DFT results

| crystal | case | method | remark | result |
|---|---|---|---|---|
| NH3 on Si-CH3-terminated α-cristobalite SiO2(101) (4.9 Si-CH3 per nm²) | 0.61 intact molecules per nm² | RPA+rSE@PBEsol//r2SCAN+rVV10 | not checked against measurements | adsorption energy (negative if bound) -0.26 eV |
| CO2 on the (111) surface of nickel | - | rev-vdW-DF2 | this method missed its lab check | adsorption energy E_ads (negative = bound) -0.15 eV; reaction energy to form it from the gases H2O, CH4 and H2 1.83 eV |
| HNMe2 adsorbed on bare monoclinic HfO2(-111) | 0.76 intact molecules per nm² | r2SCAN+rVV10 | - | adsorption energy (negative if bound) -1.68 eV |
| adsorbed MoO2F2 on Mo(110) with preadsorbed B at 23.2 atoms/nm² | surface cell area 1.12 nm² | rev-vdW-DF2 | this method missed its lab check on clean surfaces | adsorption energy E_ads (negative = bound) -0.38 eV |